Crystal & System & Theory & Result \\
\hline
product-side complex on the gas-phase ligand-exchange pathway from BBr$_3$ + Zn(C$_2$H$_5$)$_2$ to BBr$_2$CH$_2$CH$_3$ + Zn(C$_2$H$_5$)Br & singlet state & ωB97X-D3(BJ) & length of the B–Br bond that is cleaved in the reaction 2.07 angstrom; B–Br Mayer BO (bond cleaved in the reaction) 0.88; length of the Zn–C bond that is cleaved in the reaction 4.23 angstrom; Zn–C Mayer BO (bond cleaved in the reaction) 0.00; separation of the boron and carbon atoms between which the reaction forms a bond 1.57 angstrom; MBO of the B–C bond that forms in the reaction 1.16 \\
pre-reaction complex of the gas-phase protolysis BBr$_3$ + HCOOH → BBr$_2$OCHO + HBr & singlet state & ωB97X-D3(BJ) & length of the B–Br bond that is cleaved in the reaction 2.03 angstrom; B–Br Mayer BO (bond cleaved in the reaction) 1.06; length of the H–O bond that is cleaved in the reaction 1.00 angstrom; H–O Mayer BO (bond cleaved in the reaction) 0.84; separation of the boron and oxygen atoms between which the reaction forms a bond 1.56 angstrom; MBO of the B–O bond that forms in the reaction 0.79 \\